corundum (aluminium oxide), substitutional antimony impurity at the aluminum site, M_tot = 0 μ_B at q = +2, M_tot = 1 μ_B at q = +1 / HSE (remark: one charge is never the lowest (negative U); such values missed their lab check) / emission FWHM at 0 K for electron capture in charge state +2: 0.81 eV / emission FWHM at 0 K for hole capture in charge state +1: 0.76 eV
cubic gallium(III) arsenide [F-43m, no. 216], full 60° dislocation, Burgers vector 1/2⟨110⟩, line along ⟨110⟩, glide plane (111), core structure: glide set, with a 5/7 ring and a single period, dipole array with cores 20 Å apart / r²SCAN (remark: not checked against measurements) / d_min(Ga-As) at the As core: 2.38 Å / length of the most extended gallium–arsenic bond at the arsenic core: 2.63 Å / d(As-As) at the As core: 2.46 Å
hydroxylated wurtzite ZnO(10-10), with 3.0 terminal OH, 3.0 bridging OH and 3.0 H2O per nm², reaction O-H* + Hf(NEtMe)4 → O-Hf(NEtMe)3* + HNEtMe (first ligand exchange), surface supercell of 1.34 nm² / RPBE//r²SCAN+rVV10 (remark: not checked against measurements; includes a rearrangement after desorption) / desorption energy of the gas-phase product: -1.21 eV
fragmentation of gas-phase Sn(OH)4⁺ to OH⁺ and neutral Sn(OH)3 / ωB97M-V//ωB97X-D3(BJ) (remark: not checked against measurements) / E_diss at 0 K: 6.07 eV
the gas-phase ion-pair formation e⁻ + ScH(vinyl)2 → ScH(vinyl)⁺ + C2H3⁻ + e⁻ / CCSD(T)//ωB97X-D3(BJ) (remark: not checked against measurements) / thermochemical onset at 0 K: 9.15 eV
Zr-substituted perovskite BaTiO3 (3 Zr on Ti sites per 8 formula units), one quasi-random cell, stress-free, space group Cm, pseudocubic axes a ≤ b ≤ c, single domain at 0 K and fixed strain / r²SCAN+rVV10 with PBEsol's Born charges and ε∞ (remark: this method missed its lab check; the cell is polar, so this may be a frozen ferroelectric's response) / average static dielectric constant: 47.9 / εs along a: 51.3 / static permittivity εb: 46.2 / static k value in the c direction: 46.2
gas-phase reaction Sn(NEtMe)2 → Sn(NHMe)(NEtMe) + C2H4 / r²SCAN-D4//PBE0-D3(BJ) (remark: not checked against measurements) / reaction enthalpy at 298 K: 76.8 kJ/mol
pristine Mo(110), reaction Mo(NMe2)4 → Mo(NMe2)3* + NMe2* (Mo(NMe2)4 = tetrakis(dimethylamido)molybdenum) at a full inhibitor layer of acetic acid (bound by AcOH → C2H3O* + O* + ½ H2; 3.9 per nm²), less one molecule per cell,, supercell area of 1.54 nm² / r²SCAN+rVV10 (remark: not checked against measurements) / transition-state level, with the zero of energy at the separated reactants: -1.44 eV / change in transition-state energy due to the inhibitor (inhibited − uninhibited, most favorable site on each): 2.84 eV / reaction energy with the products still adsorbed, referenced to the separated reactants: -2.03 eV
Mo in place of one Al atom 5.8 Å below the Al-terminated RuAl(100) surface / RPBE on rescaled rev-vdW-DF2 geometries (remark: the same calculation in rev-vdW-DF2 missed its lab check on pure metals) / Mo_Al defect formation energy with chemical potentials from solid Mo and solid Al: 0.58 eV
amorphous SiO2 with one OH group to six Si (modelled as Si36O75H6), reaction Si-O + HF → Si-F + H-O of one molecule with one Si-O bond, at one 1.64 Å bond picked for a low transition state, with the attacked Si bonded to 4 O, and the leaving O to 2 Si at an angle of 120° to the bond / PBE0-D3(BJ) on r²SCAN+rVV10 geometries (remark: barely checked against measurements; the glass is a bond-switching model; probably about 0.2 eV too low, to judge by coupled cluster on molecules) / ΔE‡ relative to the molecule's lowest minimum beside the bond: 1.06 eV
the gas-phase dissociative electron attachment e⁻ + W(C2H4)(CO)4 → W(C2H4)(CO)3⁻ + CO / PBE0-D3(BJ)//ωB97X-D3(BJ) (remark: not checked against measurements) / thermochemical onset at 0 K: 0.09 eV
dissociative electron attachment to gas-phase SiOF(OH) yielding SiO(OH)⁻ + F / PBE0-D3(BJ)//ωB97X-D3(BJ) (remark: not checked against measurements) / thermochemical onset at 0 K: 3.67 eV
low-cristobalite SiO2 (101) facet carrying trimethylsilyloxy groups at 2.4/nm² and OH at 2.4/nm², Al atom (bonded to 2 C and Cl, and to O of the surface) of intact adsorbed AlMe2Cl, coverage 0.61 × 10¹⁴ cm⁻² / PBEsol ΔSCF on r²SCAN+rVV10 geometries (remark: its lab check passed, but had no case like this; one of several forms of this termination; its calibration, in a metal, may not carry over) / Al 2p3/2 core ionization energy (relative to the vacuum level of the surface with no adsorbate, calibrated using one experimental peak): 78.21 eV
monoclinic gallia, substitutional yttrium impurity at the gallium site, oct. Ga site, uncharged, defect conc. 1E20/cm³, cell edges a > c > b / PBEsol (partly with r²SCAN force constants) + T-matrix and Boltzmann transport (remark: the same calculation in r2SCAN missed its lab check) / κL along a at 300 K: 10.5 W/(m·K) / lattice contribution to the thermal conductivity along [010] at 300 K: 17.6 W/(m·K) / κph (⊥ ab, T = 300 K): 13.3 W/(m·K)
unsupported (001) nanosheet comprising 2 cationic layers of m-ZrO2 (P21/c), adsorbate density 2 H2O/27 Å² on each face / r²SCAN+rVV10 (remark: not checked against measurements) / diagonal component of the surface stress tensor along the 5.13 Å cell edge (tension positive): 0.19 N/m / surface stress component perpendicular to the 5.13 Å axis (positive in tension): 1.23 N/m / shear surface stress along the 5.13 Å cell edge (absolute value): 0.46 N/m
aqueous conversion of [Co(C2H3O2)(OH)(H2O)4] (octahedral, quartet, ligand bound by 1 carboxyl O) to [Co(C2H3O2)(OH)(H2O)2] (trigonal bipyramidal, quartet, ligand bound by 2 carboxyl O), balanced by liquid water; ligand, in any protonation state: acetate / LC-ωPBE-D3(BJ)/SMD//B3LYP-D4 with no outer waters (remark: not checked against measurements) / change in standard Gibbs free energy at 25 °C: -14.7 kJ/mol